| Compound | Space group | Method | Result |
|---|---|---|---|
| tetragonal Hf2Ni2GaBi intermetallic | I-42d | r2SCAN | formation energy -0.54 eV/atom |
| trigonal cerium aluminum germanide (CeAl2Ge2) | P-3m1 | r2SCAN | mean atoms-in-molecules (AIM) charge on Ce 1.43 e; mean atoms-in-molecules (AIM) charge on Al 1.67 e; mean atoms-in-molecules (AIM) charge on Ge -2.38 e |
| SrMgZn11 | C2/m | r2SCAN | Mg quadrupolar coupling constant C_Q (absolute value) 2.58 MHz; highest nuclear quadrupole resonance frequency of magnesium 0.774 MHz |
| tetragonal samarium platinum germanide (SmPt2Ge2) | P4/nmm | r2SCAN | width of the hyperbolic frequency range 0.00 eV; average imaginary part of the interband relative permittivity (800–2500 nm) 32 |
| CsLiPuBr6 | P-31c | r²SCAN+U | Li quadrupolar coupling constant C_Q (absolute value) 0.0092 MHz; highest nuclear quadrupole resonance frequency of lithium 0.0046 MHz; EFG V_zz (Br) 11.6 ×10²¹ V/m²; quadrupole asymmetry parameter for bromine 0.60; Br quadrupolar coupling constant C_Q (absolute value) 86.5 MHz; highest nuclear quadrupole resonance frequency of bromine 45.7 MHz |
| Sc2MgRh4Al | P4/mmm | r2SCAN | scandium 3d occupation number per atom 1.8; occupied Sc 3d band center relative to the Fermi level -2.57 eV; rhodium 4d occupation number per atom 8.5; occupied Rh 4d band center relative to the Fermi level -2.44 eV; aluminum 3p occupation number per atom 2.2; occupied Al 3p band center relative to the Fermi level -3.31 eV |
| Ca5Sn2P6 | Pbam | r2SCAN | EFG V_zz (Sn) -3.87 ×10²¹ V/m²; quadrupole asymmetry parameter for tin 0.72 |
| Sr2Ag2Ge | C2/c | r2SCAN | ħω_p 1.42 eV; rms electron group velocity at E_F 3.79 ×10⁵ m/s; ρ_0λ product 99.6 ×10⁻¹⁶ Ω m²; ħω_p,min 1.11 eV; ω_p,max 1.82 eV; best-axis ρλ 67.4 ×10⁻¹⁶ Ω m² |